1. Si2H6 adsorbed on Si-terminated ZrSi2(021) (axes c < a < b): detailed balance with unit sticking on r²SCAN+rVV10//rev-vdW-DF2 (remark: the same calculation in rev-vdW-DF2 missed its lab check on binding energies; a pose with a barely broken bond is lower; some starts fell apart, so it may be short-lived) log₁₀ of the desorption rate coefficient in s⁻¹ at 200 °C 11.0, log₁₀ of the desorption rate coefficient in s⁻¹ at 300 °C 11.9, log₁₀ of the desorption rate coefficient in s⁻¹ at 400 °C 12.5
2. surface-bound CH3I on silicon-terminated C54-TiSi2(111): detailed balance with unit sticking on r²SCAN+rVV10//rev-vdW-DF2 (remark: the same calculation in rev-vdW-DF2 missed its lab check on binding energies) log₁₀ of the desorption rate coefficient in s⁻¹ at 200 °C 9.5, log₁₀ of the desorption rate coefficient in s⁻¹ at 300 °C 10.5, log₁₀ of the desorption rate coefficient in s⁻¹ at 400 °C 11.1
3. atomic Cl surface species on the Si-terminated (10-12) face of NbSi2: detailed balance with unit sticking on optB88-vdW//rev-vdW-DF2 (remark: the same calculation in rev-vdW-DF2 missed its lab check on binding energies) log₁₀ of the desorption rate coefficient in s⁻¹ at 200 °C -24.2, log₁₀ of the desorption rate coefficient in s⁻¹ at 300 °C -17.5, log₁₀ of the desorption rate coefficient in s⁻¹ at 400 °C -12.7
4. Ni/Si-terminated NiSi(111) with adsorbed H2O: detailed balance with unit sticking on r²SCAN+rVV10//rev-vdW-DF2 (remark: the same calculation in rev-vdW-DF2 missed its lab check on binding energies) log₁₀ of the desorption rate coefficient in s⁻¹ at 200 °C 7.8, log₁₀ of the desorption rate coefficient in s⁻¹ at 300 °C 9.1, log₁₀ of the desorption rate coefficient in s⁻¹ at 400 °C 10.0
5. surface fragment Al(Me-amd)(C2H5)2 on the Al/Rh-terminated (110) face of RhAl, Me-amd: N,N'-dimethylacetamidinate: detailed balance with unit sticking on rev-vdW-DF2 (remark: this method missed its lab check on binding energies) log₁₀ of the desorption rate coefficient in s⁻¹ at 200 °C 2.6, log₁₀ of the desorption rate coefficient in s⁻¹ at 300 °C 5.9, log₁₀ of the desorption rate coefficient in s⁻¹ at 400 °C 8.1
6. C2H4 on Si-terminated hexagonal MoSi2(10-11): detailed balance with unit sticking on rev-vdW-DF2 (remark: this method missed its lab check on binding energies) log₁₀ of the desorption rate coefficient in s⁻¹ at 200 °C 2.4, log₁₀ of the desorption rate coefficient in s⁻¹ at 300 °C 4.9, log₁₀ of the desorption rate coefficient in s⁻¹ at 400 °C 6.7
7. CH3CH2CH3 adsorbed on Rh(211): detailed balance with unit sticking on optB88-vdW//rev-vdW-DF2 (remark: the same calculation in rev-vdW-DF2 missed its lab check on binding energies) log₁₀ of the desorption rate coefficient in s⁻¹ at 200 °C 10.1, log₁₀ of the desorption rate coefficient in s⁻¹ at 300 °C 11.0, log₁₀ of the desorption rate coefficient in s⁻¹ at 400 °C 11.6
8. cyclopentadiene molecule adsorbed on the (0001) face of ruthenium: detailed balance with unit sticking on rev-vdW-DF2 (remark: this method missed its lab check on binding energies) log₁₀ of the desorption rate coefficient in s⁻¹ at 200 °C -7.2, log₁₀ of the desorption rate coefficient in s⁻¹ at 300 °C -2.9, log₁₀ of the desorption rate coefficient in s⁻¹ at 400 °C 0.1
9. SiH4 on Ni-terminated δ-Ni2Si(100), axes b < a < c: detailed balance with unit sticking on optB88-vdW//rev-vdW-DF2 (remark: the same calculation in rev-vdW-DF2 missed its lab check on binding energies) log₁₀ of the desorption rate coefficient in s⁻¹ at 200 °C -0.4, log₁₀ of the desorption rate coefficient in s⁻¹ at 300 °C 2.4, log₁₀ of the desorption rate coefficient in s⁻¹ at 400 °C 4.3
10. WOF3 adsorbed on W(110): detailed balance with unit sticking on RPBE//rev-vdW-DF2 (remark: the same calculation in rev-vdW-DF2 missed its lab check on binding energies) log₁₀ of the desorption rate coefficient in s⁻¹ at 200 °C -15.1, log₁₀ of the desorption rate coefficient in s⁻¹ at 300 °C -9.2, log₁₀ of the desorption rate coefficient in s⁻¹ at 400 °C -5.0
11. Al(C2H5)2F adsorbed on Al/Ni-terminated NiAl(110): detailed balance with unit sticking on r²SCAN+rVV10//rev-vdW-DF2 (remark: the same calculation in rev-vdW-DF2 missed its lab check on binding energies) log₁₀ of the desorption rate coefficient in s⁻¹ at 200 °C 0.7, log₁₀ of the desorption rate coefficient in s⁻¹ at 300 °C 3.7, log₁₀ of the desorption rate coefficient in s⁻¹ at 400 °C 5.8
12. AlF adsorbed on Mo(321): detailed balance with unit sticking on rev-vdW-DF2 (remark: this method missed its lab check on binding energies) log₁₀ of the desorption rate coefficient in s⁻¹ at 200 °C -16.3, log₁₀ of the desorption rate coefficient in s⁻¹ at 300 °C -10.7, log₁₀ of the desorption rate coefficient in s⁻¹ at 400 °C -6.9
13. SiF4 on the Si-terminated (110) surface of Mo3Si: detailed balance with unit sticking on optB88-vdW//rev-vdW-DF2 (remark: the same calculation in rev-vdW-DF2 missed its lab check on binding energies) log₁₀ of the desorption rate coefficient in s⁻¹ at 200 °C 12.2, log₁₀ of the desorption rate coefficient in s⁻¹ at 300 °C 12.6, log₁₀ of the desorption rate coefficient in s⁻¹ at 400 °C 12.8
14. adsorbed IrF4 on Ir(111): detailed balance with unit sticking on r²SCAN+rVV10//rev-vdW-DF2 (remark: the same calculation in rev-vdW-DF2 missed its lab check on binding energies) log₁₀ of the desorption rate coefficient in s⁻¹ at 200 °C -13.9, log₁₀ of the desorption rate coefficient in s⁻¹ at 300 °C -8.6, log₁₀ of the desorption rate coefficient in s⁻¹ at 400 °C -4.8
15. IrI3(ads) on IrSi(011) (b < a < c setting) with outermost Si layer: detailed balance with unit sticking on optB88-vdW//rev-vdW-DF2 (remark: the same calculation in rev-vdW-DF2 missed its lab check on binding energies) log₁₀ of the desorption rate coefficient in s⁻¹ at 200 °C -35.2, log₁₀ of the desorption rate coefficient in s⁻¹ at 300 °C -25.9, log₁₀ of the desorption rate coefficient in s⁻¹ at 400 °C -19.3
16. Al/Co-terminated CoAl(110) with adsorbed HF: detailed balance with unit sticking on optB88-vdW//rev-vdW-DF2 (remark: the same calculation in rev-vdW-DF2 missed its lab check on binding energies) log₁₀ of the desorption rate coefficient in s⁻¹ at 200 °C 11.3, log₁₀ of the desorption rate coefficient in s⁻¹ at 300 °C 11.7, log₁₀ of the desorption rate coefficient in s⁻¹ at 400 °C 11.9
17. RuCl2(CO)3 on the Al-terminated (100) surface of RuAl: detailed balance with unit sticking on optB88-vdW//rev-vdW-DF2 (remark: the same calculation in rev-vdW-DF2 missed its lab check on binding energies; some starts fell apart, so it may be short-lived) log₁₀ of the desorption rate coefficient in s⁻¹ at 200 °C -30.5, log₁₀ of the desorption rate coefficient in s⁻¹ at 300 °C -22.1, log₁₀ of the desorption rate coefficient in s⁻¹ at 400 °C -16.2
18. N/Ti-terminated TiN(100) with adsorbed CH3Cl: detailed balance with unit sticking on r²SCAN+rVV10//rev-vdW-DF2 (remark: the same calculation in rev-vdW-DF2 missed its lab check on binding energies) log₁₀ of the desorption rate coefficient in s⁻¹ at 200 °C 9.8, log₁₀ of the desorption rate coefficient in s⁻¹ at 300 °C 10.6, log₁₀ of the desorption rate coefficient in s⁻¹ at 400 °C 11.1
19. CH3CHO* on mixed Ru/Si-terminated RuSi(110) (CsCl structure): detailed balance with unit sticking on rev-vdW-DF2 (remark: this method missed its lab check on binding energies) log₁₀ of the desorption rate coefficient in s⁻¹ at 200 °C 10.7, log₁₀ of the desorption rate coefficient in s⁻¹ at 300 °C 11.9, log₁₀ of the desorption rate coefficient in s⁻¹ at 400 °C 12.8
20. adsorbed CH3CH2CH3 on Ni(111): detailed balance with unit sticking on optB88-vdW//rev-vdW-DF2 (remark: the same calculation in rev-vdW-DF2 missed its lab check on binding energies) log₁₀ of the desorption rate coefficient in s⁻¹ at 200 °C 10.7, log₁₀ of the desorption rate coefficient in s⁻¹ at 300 °C 11.4, log₁₀ of the desorption rate coefficient in s⁻¹ at 400 °C 11.9
21. PF3 adsorbed on Co/Si-terminated CoSi(100): detailed balance with unit sticking on rev-vdW-DF2 (remark: this method missed its lab check on binding energies) log₁₀ of the desorption rate coefficient in s⁻¹ at 200 °C -2.2, log₁₀ of the desorption rate coefficient in s⁻¹ at 300 °C 1.0, log₁₀ of the desorption rate coefficient in s⁻¹ at 400 °C 3.3
22. Al/Ir-terminated IrAl(110) with adsorbed NO: detailed balance with unit sticking on r²SCAN+rVV10//rev-vdW-DF2 (remark: the same calculation in rev-vdW-DF2 missed its lab check on binding energies) log₁₀ of the desorption rate coefficient in s⁻¹ at 200 °C -4.6, log₁₀ of the desorption rate coefficient in s⁻¹ at 300 °C -1.0, log₁₀ of the desorption rate coefficient in s⁻¹ at 400 °C 1.4
23. HBr on the Si-terminated (110) surface of Mo5Si3: detailed balance with unit sticking on rev-vdW-DF2 (remark: this method missed its lab check on binding energies) log₁₀ of the desorption rate coefficient in s⁻¹ at 200 °C 11.2, log₁₀ of the desorption rate coefficient in s⁻¹ at 300 °C 11.7, log₁₀ of the desorption rate coefficient in s⁻¹ at 400 °C 12.1
24. Al(C2H5)Br2 on the Al-terminated (110) surface of Al3Ta: detailed balance with unit sticking on rev-vdW-DF2 (remark: this method missed its lab check on binding energies) log₁₀ of the desorption rate coefficient in s⁻¹ at 200 °C -4.4, log₁₀ of the desorption rate coefficient in s⁻¹ at 300 °C -0.6, log₁₀ of the desorption rate coefficient in s⁻¹ at 400 °C 2.0